Calculated properties

- rhombohedral LaAlO3 (R-3c), interstitial Cu, with the pure elements as reservoirs: rev-vdW-DF2 with HSE06 band edges (remark: a lower state may be missing; not checked against measurements) formation energy with the Fermi level at midgap 5.48 eV, equilibrium charge state for a mid-gap Fermi level 1 e
- amorphous In-Ga-Zn oxide (In:Ga:Zn = 3:1:1), Ga atom (bonded to 4 O; 3.21 Å from the defect) at interstitial H (charge -1; as a hydroxyl; nearest metals In at 2.4 Å, In at 2.7 Å, In at 2.7 Å, In at 3.0 Å and Ga at 3.2 Å): LAK on r²SCAN geometries (remark: such values missed their lab check; a learned potential made the glass; the structure isn't a minimum in HSE06; it may ionize in a larger cell; metals trap two of the electrons, and in HSE06 such forms are almost never as stable as charge +1; the sign means little, as η is near 1) ⁷¹Ga C_Q -19.8 MHz
- transition structure for formation of PtClF5 and SiH2ClF via gas-phase ligand exchange of PtF6 with SiH2Cl2, on the triplet potential energy surface, elementary step 1 of 2: ωB97X-D3(BJ) interatomic distance R(Pt-F) for the bond cleaved during the reaction 2.09 Å, MBO of the Pt–F bond that breaks in the reaction 0.28, interatomic distance R(Si-Cl) for the bond cleaved during the reaction 2.52 Å, MBO of the Si–Cl bond that breaks in the reaction 0.47, r_Pt–Cl (bond formed during the reaction) 4.01 Å, MBO(Pt–Cl) for the bond formed during the reaction 0.00
- aqueous conversion of [La(C3H2O4)(OH)(H2O)6] (distorted dodecahedral, singlet, ligand bound by 1 carboxyl O) to [La(C3H2O4)(OH)(H2O)3] (octahedral, singlet, ligand bound by 2 carboxyl O), balanced by liquid water; ligand, in any protonation state: malonate: ωB97M-V/SMD//B3LYP-D4 with no outer waters (remark: not checked against measurements) standard Gibbs free energy change at 25 °C -6.9 kJ mol⁻¹
- AlN, vacancy–Si complex (V_N–Si_Al), charge -1, spin 1/2, about Cs symmetry, nucleus: Al with 4 N at 1.86 to 1.90 Å, 5.24 Å from the atom with the most spin, mean of 2 alike: DD-PBE0 on HSE06 geometries e²qQ/h of ²⁷Al -2.43 MHz, atomic spin population (Voronoi partitioning) 0.010 electrons
- aqueous cleavage of the Si-O bond of Si(OSi(OH)3)F2-OSi(OH)3 (a cluster model of SiO2) by water (helped by H3PO4), associative pathway, 3 additional explicit waters, etchant concentration 1 mol/L: ωB97M-V/SMD//B3LYP-D4 (remark: this method missed its lab check) E_elec(RC) rel. to isolated reactants -71.4 kJ mol⁻¹, electronic energy of transition state 1 (silicon–oxygen bond formation) referenced to the infinitely separated reactants -40.0 kJ mol⁻¹, electronic energy of adduct IM1 with respect to the separated reactants -49.2 kJ mol⁻¹, electronic energy of TS2 (H transfer) relative to the separated reactants -22.3 kJ mol⁻¹, electronic energy of the addition intermediate Int2 relative to the separated-reactant asymptote -24.4 kJ mol⁻¹, electronic energy of TS3 (H transfer) relative to the separated reactants -21.1 kJ mol⁻¹
- the first transition state in the aqueous cleavage of the Ge-O bond of Ge(OH)3-OGe(OH)3 (a cluster model of GeO2) by OH⁻, 6 further explicit waters, etchant at 1 mol/L, associative path; at this point: Ge-O forms and H transfer: ωB97M-V/SMD//B3LYP-D4 Wiberg bond index of the Ge–O bond to the leaving group 0.70, intrinsic atomic orbital (IAO) charge on the Ge center 1.71 e, charge of the departing O atom in the intrinsic atomic orbital basis -0.96 e, Ge-O Wiberg bond order (forming bond) 0.35
- m-HfO2, Zr–Ti complex (Zr_Hf–Ti_Hf), -2 charge state, S = 1, near-C1 symmetry: r²SCAN on HSE06 geometries summed spin population Σρ(Hf) 0.16 electrons, summed spin population Σρ(O) 0.29 electrons, summed spin population Σρ(Ti) 1.51 electrons, summed spin population Σρ(Zr) 0.03 electrons
- NH3 on Rh(111) with 11.9 preadsorbed O atoms per nm², supercell area of 1.01 nm²: r²SCAN+rVV10//rev-vdW-DF2 (remark: the same calculation in rev-vdW-DF2 missed its lab check on clean surfaces; the slab's lower magnetic state isn't used) adsorption energy ΔE_ads (exothermic negative) -1.68 eV, change in adsorption energy relative to the clean surface (positive = weaker binding) -0.42 eV
- the product complex of the gas-phase protolysis Ta((CH3)3CN)(N(CH3)2)3 + CH3CH(CH3)OH → Ta(CH3CH(CH3)O)((CH3)3CN)(N(CH3)2)2 + HN(CH3)2, singlet: ωB97X-D3(BJ) r_H–N (bond formed during the reaction) 1.02 Å, MBO(H–N) for the bond formed during the reaction 0.95
- TiO2(001) (anatase, hydroxylated, terminal OH at 4.7 nm⁻²), Cl atom (in ClH2Si; bonded to Si) of the adsorbed product of the step O-H* + SiH2Cl2 → O-SiH2Cl* + HCl, adsorbate coverage of 0.78 per nm²: HSE06 ΔSCF on r²SCAN+rVV10 geometries (remark: its lab check passed, but had no case like this; the real surface's full reconstruction is left out; the product may have lower forms) EB(Cl 2p3/2) (adsorbate-free surface E_vac = 0, calibrated to one experimental line) 205.12 eV
- initially adsorbate-free Mo(100) slab with N added at an areal density of 10.1 nm⁻², recoil ejection of N from the surface, outermost N atom with 5 N-Mo bonds to the surface, 7.976 eV recoil along the outward surface normal, 0.79 nm² cell, 0 K, single trajectory: r²SCAN molecular dynamics magnetization integrated over the atomic spheres of the N at 93.42 fs 1.85 μ_B
- Cd/1T-PtS2 monolayer with one upper-face S monovacancy (one Cd atom, no substrate): rev-vdW-DF2 on r²SCAN+rVV10 geometries (remark: not checked against measurements; assumes that the spin changes freely) energy barrier for penetration through the sheet from above, measured from the landing site 1.93 eV, energy barrier for penetration through the sheet from below, measured from the landing site 1.54 eV
- amorphous-phase ZrSiO4, one Kr atom, at rest in the deepest energy well of a single cell, centered 2.37 Å from the closest atom of the undisturbed matrix, with a closest contact of 2.79 Å between Kr and O: r²SCAN+rVV10 (remark: a learned potential made the glass) highest harmonic frequency from the guest-only partial Hessian 150 cm^-1, harmonic wavenumber ν̃ of the 2nd highest guest mode in a rigid glass matrix 90 cm^-1, 3rd largest harmonic wavenumber of the guest species with the host immobilized 80 cm^-1
- cubic Dy2O3, ruthenium-for-dysprosium substitution, substitutional site 8a, coordination number 6 with O ligands, mean bond length at the site 2.28 Å: DD-RSH-CAM (remark: a charge may not be stable) lowest stable defect charge state -3 e
- amorphous ternary oxide containing indium and zinc in a mole ratio of 2 to 1, O atom (bonded to 3 In and 1 Zn; 3.76 Å from the defect) at an O vacancy (charge +2; the missing O was bonded to 3 In and 1 Zn; nearest metals Zn at 2.0 Å, In at 2.4 Å, In at 2.5 Å, In at 2.6 Å and In at 3.3 Å): r²SCAN (remark: not checked against measurements; a learned potential made the glass; without the cell's charged background, about 0.2 eV higher per unit of positive charge; with the core hole its sign may differ) initial-state ΔBE(O 1s) vs. the O mean in the defect-free film 0.66 eV, initial-state O 1s core-level binding energy shift relative to the same atom in the defect-free structure 0.23 eV
- PF3* → PF2* + F* on Pt(111): harmonic transition-state theory on RPBE//rev-vdW-DF2 decadic logarithm of the forward rate coefficient in s⁻¹ at 200 °C -2.8, decadic logarithm of the forward rate coefficient in s⁻¹ at 300 °C -0.1, decadic logarithm of the forward rate coefficient in s⁻¹ at 400 °C 1.8, log10 of the reverse rate coefficient in s⁻¹ per surface site at 300 °C, for unit coverages of the reacting species 8.8, log10 of the reaction probability per gas-surface collision at 300 °C -8.1
- amorphous InGaZnO4 with 6.9 OH groups/nm², surface O atom (bonded to Ga, and to Ga of the adsorbate; accepting an H bond from O; 0.6 Å below the adsorbate-free surface's top heavy atom) beside the adsorbed product of the step O-Ga(NMe2)2* + H2O → O-Ga(NMe2)(OH)* + HNMe2 (earlier: Ga(NMe2)3 monomer binds at O-H and loses NMe2 as HNMe2), adsorbate coverage of 0.86 per nm²: r²SCAN+rVV10 (remark: one small patch, and a learned potential made the glass; the surface is metastable, as it has a lower form; the product may have lower forms) length of the O–Ga bond 1.83 Å, bond length between surface O and adsorbate Ga 1.81 Å, d(H···A) of the H-bond accepted from O 2.22 Å
- alpha-Al2O3 (R-3c), Sn dopant on an Al site (Sn_Al), spin state with total moment 0 μB for defect charge +1 and 1 μB for defect charge 0: r²SCAN (remark: one charge is never the lowest (negative U); this method missed its lab check) trap level Et − Ev (+/0) 5.13 eV, trap depth Ec − Et (+/0) 2.02 eV
- α-cristobalite SiO2(101) at a hydroxyl coverage of 4.9 nm⁻² (one OH per silanol Si), reaction O-SiH3* + Me2NNH2 → O-SiH2(NHNMe2)* + H2 (co-reactant's ligand exchange; following O-H* + SiH3(NiPr2) → O-SiH3* + HNiPr2; the grafted Si is bonded to one O of the surface), cell area 1.63 nm²: r²SCAN+rVV10 d_Si–N (newly formed bond, final state) 1.74 Å, d_H–O (newly formed bond, final state) 1.00 Å
- polar orthorhombic (Pca21) Hf0.5Zr0.5O2 with Al on 6.25% of the cation sites and P on 6.25% of the cation sites, no applied stress, random alloy modelled by one Hf14Zr14Al2P2O64 SQS, single-domain, axis convention: 1 the longest axis, 3 parallel to P on the fluorite-referenced branch: r²SCAN+rVV10 (remark: functionals disagree widely) piezoelectric tensor component e33 at fixed internal coordinates 0.45 C/m², internal-strain contribution to the piezoelectric constant e33 -1.25 C/m²
- gaseous BeF, name: beryllium monofluoride: binary-encounter-Bethe (BEB) theory on G0W0 levels//ωB97X-D3(BJ) (remark: not checked against measurements) 70 eV total electron ionisation (EI) cross-section 3.06 Å², 100 eV total electron ionisation (EI) cross-section 3.03 Å², 200 eV total electron ionisation (EI) cross-section 2.53 Å², 500 eV total electron ionisation (EI) cross-section 1.58 Å², 1000 eV total electron ionisation (EI) cross-section 0.988 Å²
- reaction of WBr5 with PH3 to form W(PH2)Br4 and HBr in the gas phase: transition-state theory with Eckart tunneling on r²SCAN-D4//ωB97X-D3(BJ) (remark: the same calculation in ωB97M-V missed its lab check on rates; strong spin-orbit coupling is left out) log10(k∞/cm³ molecule⁻¹ s⁻¹) at 100 °C -23.0, log10(k∞/cm³ molecule⁻¹ s⁻¹) at 200 °C -21.1, log10(k∞/cm³ molecule⁻¹ s⁻¹) at 300 °C -19.9, log10(k∞/cm³ molecule⁻¹ s⁻¹) at 400 °C -18.9
- bare Ir(111) surface, Cl atom (bonded to P; one of 3 alike) of intact adsorbed PCl3, adsorbate coverage of 0.98 per nm²: r²SCAN ΔSCF on r²SCAN+rVV10 geometries (remark: not checked against measurements; at best metastable, as a reacted form is lower) ΔBE(Cl 2p3/2) vs. Cl bonded to P in PCl3(g) (adsorbate-free surface work function Φ added) -1.62 eV, Cl 2p3/2 BE shift, initial-state part (adsorbate-free surface WF added, reference: Cl bonded to P in gas-phase PCl3) 0.80 eV, Cl 2p3/2 BE shift due to final-state effects, referenced to Cl bound to P in PCl3 vapor (WF of the adsorbate-free surface added to the BE) -2.42 eV